First-principles data

We ran r2SCAN on BaSrTaN3 (C2/c, monoclinic) and found that its average net Bader charge per Ba atom is 1.42 e, its average net Bader charge per Sr atom is 1.44 e, its average net Bader charge per Ta atom is 2.45 e and its average net Bader charge per N atom is -1.77 e.
When RbAg2F4 (C2/c, monoclinic) is calculated with r2SCAN, the d_NN(Ag–F) is 2.10 Å and the d_NN(Rb–F) is 2.83 Å.
We ran r2SCAN on Li2Tl2PuS4 (C2/m, monoclinic) and found that its magnetisation μ_0M is 0.22 T.
When BiCoRuO6 (P312, trigonal) is calculated with r2SCAN+U, the interband ε_2 at 3 eV is 5.8 and the interband ε_2 at 5 eV is 6.3.
When TaRuPt2 (I4/mmm, tetragonal) is calculated with r2SCAN, the interband ε_2 at 0.5 eV is 48, the interband ε_2 at 0.75 eV is 37, the interband ε_2 at 1 eV is 32, the interband ε_2 at 1.25 eV is 32, the interband ε_2 at 1.5 eV is 37 and the interband ε_2 at 2 eV is 32.
When Hf3ZrRh2 (P4/mmm) is calculated with r2SCAN, the bandwidth of hyperbolic dispersion is 0.00 eV and the average interband dielectric loss factor ε″ over the 800–2500 nm band is 47.
We ran r2SCAN on LaCo2GeSi (I4mm, tetragonal) and found that its d_NN(Co–Si) is 2.28 Å, its d_NN(Co–Ge) is 2.36 Å and its d_NN(La–Ge) is 3.20 Å.
When FeU3(PO4)6 (R3, rhombohedral) is calculated with r2SCAN+U, the net magnetization is 0.2 μ_B/atom.
We ran r2SCAN on LiP2 (P2_1/c, monoclinic) and found that its shortest P–P distance is 2.19 Å and its d_NN(Li–P) is 2.49 Å.
When NbV6Mo2 (C2/m) is calculated with r2SCAN, the magnitude of C_Q(Mo) is 1.22 MHz and the highest nuclear quadrupole resonance frequency of molybdenum is 0.340 MHz.
We ran r2SCAN on Ag8Au4Ge (Pm, monoclinic) and found that its E_form is 0.0 eV/atom.
When Tl3Er2TmS6 (C2/m, monoclinic) is calculated with r2SCAN+rVV10, the occupied S 3p band center relative to the valence band maximum is -2.69 eV.
When (NH4)2CuCl4·2H2O (P4_2/mnm, tetragonal) is calculated with r2SCAN+rVV10, the effective valence band density of states (300 K) is 2.8e+20 cm⁻³, the energy separation to the next valence band of the same spin is 0.00 eV and the energy distance to the opposite-spin VBM is 0.06 eV.
When MgPd5Te (P4/mmm) is calculated with r2SCAN, the density of states at the Fermi level with spin-orbit coupling is 0.31 per eV per atom.
When ZnMn2Te4 (Fd-3m) is calculated with r2SCAN+rVV10, the net magnetization is 1.1 μ_B/atom.
We ran r2SCAN on Ba2PtAg3Sn4 (P-4m2, tetragonal) and found that its ρλ along the worst axis is 56.0 ×10⁻¹⁶ Ω m².
We ran r2SCAN+rVV10 on Na2Pb2InBr7 (Imm2) and found that its conduction-band effective mass is 0.32 m₀.
When RbKZn2AsP (P3m1, trigonal) is calculated with r2SCAN+rVV10, the density of states effective mass for electrons is 0.15 m₀, the 300 K effective density of conduction-band states N_C is 1.4e+18 cm⁻³, the CB1–CB2 separation is 0.66 eV, the hole mass is 0.43 m₀, the m*_DOS,h is 1.5 m₀ and the effective valence band density of states (300 K) is 4.7e+19 cm⁻³.
We ran r2SCAN on Co2AlSi2 (P-3m1, trigonal) and found that its per-atom electron population of the occupied Co(3d) states is 8.1, its cobalt 3d band centre (filled states only, Fermi level at zero) is -2.12 eV, its per-atom electron population of the occupied Al(3p) states is 2.2, its aluminum 3p band centre (filled states only, Fermi level at zero) is -4.88 eV, its per-atom electron population of the occupied Si(3p) states is 2.8 and its silicon 3p band centre (filled states only, Fermi level at zero) is -4.77 eV.
When Mg3Ag2Ga (P4/mmm, tetragonal) is calculated with r2SCAN, the E_form is -0.2 eV/atom.
We ran r2SCAN+rVV10 on HgCdTeSe (R3m, rhombohedral) and found that its per-atom electron population of the occupied Te(5p) states is 4.9, its tellurium 5p band centre (filled states only, Fermi level at zero) is -2.37 eV, its per-atom electron population of the occupied Se(4p) states is 5.1 and its selenium 4p band centre (filled states only, Fermi level at zero) is -2.78 eV.
We ran r2SCAN+U on SrFeF5 (P2_1/c, monoclinic) and found that its K/μ is 2.07, its longitudinal wave velocity is 4.97 km/s, its v_t is 2.69 km/s, its average sound speed v_avg is 3.01 km/s, its Debye temperature (Θ_D) is 377 K and its glass limit of κ_lat is 1.0 W m-1 K-1.
We ran r2SCAN+rVV10 on CuNb2S6 (C2/m, monoclinic) and found that its E_form is -0.9 eV/atom.
We ran r2SCAN+rVV10 on TbHoCl3 (C2/m, monoclinic) and found that its hole effective mass along [100] is 1.7 m₀ and its effective hole mass parallel to b is 1.7 m₀.
When Rb2NaNbS4 (P-1, triclinic) is calculated with r2SCAN+rVV10, the second-order elastic constant C11 is 37.7 GPa, the second-order elastic constant C12 is 9.0 GPa, the second-order elastic constant C13 is 11.5 GPa, the second-order elastic constant C22 is 37.3 GPa, the second-order elastic constant C23 is 13.3 GPa and the second-order elastic constant C33 is 45.8 GPa.
When La5PdTe4 (I4/mmm, tetragonal) is calculated with r2SCAN+rVV10, the reflectance at 450 nm is 23 %, the reflectance at 550 nm is 24 %, the reflectance at 633 nm is 23 % and the reflectance at 650 nm is 22 %.
When Y13Co2 (P-1, triclinic) is calculated with r2SCAN, the second-order elastic constant C44 is 27.1 GPa, the second-order elastic constant C55 is 22.8 GPa, the second-order elastic constant C66 is 22.7 GPa, the second-order elastic constant C14 is 4.6 GPa, the second-order elastic constant C15 is -3.3 GPa and the second-order elastic constant C16 is 4.1 GPa.
We ran r2SCAN+rVV10 on C4H9B5La2O15 (Cc, monoclinic) and found that its shear modulus μ is 28.4 GPa, its modulus of elasticity in tension is 71.9 GPa, its Poisson's ratio is 0.26, its ρ is 3.04 g cm⁻³, its bulk modulus of elasticity is 48.5 GPa and its A^U is 1.2.
We ran r2SCAN on Pt2AgAu9 (P4/mmm, tetragonal) and found that its main component V_zz of the EFG tensor at Ag is -0.30 ×10²¹ V/m² and its asymmetry parameter η of the Ag EFG tensor is 0.00.
We ran r2SCAN+rVV10 on Li2HgCl4 (P-42m) and found that its average volume per atom is 24 A^3/atom.
We ran r2SCAN+U+rVV10 on RbTlFe2Br8 (P-1, triclinic) and found that its net magnetization is 0.0 μ_B/atom.
When YRh2Al (Fm-3m, cubic) is calculated with r2SCAN, the per-atom electron population of the occupied Y(4d) states is 2.2, the yttrium 4d band centre (filled states only, Fermi level at zero) is -3.25 eV, the per-atom electron population of the occupied Rh(4d) states is 8.4, the rhodium 4d band centre (filled states only, Fermi level at zero) is -2.84 eV, the per-atom electron population of the occupied Al(3p) states is 2.0 and the aluminum 3p band centre (filled states only, Fermi level at zero) is -3.43 eV.